DFT results

1. clean (0001) surface of hexagonal La$_{2}$O$_{3}$, O atom (in ClMoO2; bonded to Mo, and to La of the surface; one of 2 alike) of the adsorbed product of the step MoO2Cl2 → MoO2Cl* + Cl*, surface concentration Γ = 0.83 nm⁻²: r2SCAN ΔSCF on r2SCAN+rVV10 geometries (remark: not checked against measurements; the product may have lower forms) O 1s initial-state shift vs. Mo-bound O in MoO$_{2}$Cl$_{2}$(g) -2.67 eV